First-principles data

[r2SCAN+rVV10] TlBiSe2 (space group P-3m1): volume per atom = 29.8 Å³/atom
[r2SCAN] CeV4O12 (space group Pbcn): volume per atom = 17.0 Å³/atom